Simulation summary

With r²SCAN+SOC, we obtain for WVC in P-3m1 a DOS near EF (about ±0.2 eV) of 0.465 states/eV per atom.
With OFR2, we obtain for TaMoS₃Te in P3m1, no. 156 (+2% biaxial (0001) strain at constant perpendicular cell length) a DOS near EF (about ±0.2 eV) of 0.320 states/eV per atom, a spin polarization near the Fermi level of -4.86 % and a maximum local spin moment of 0.379 μB.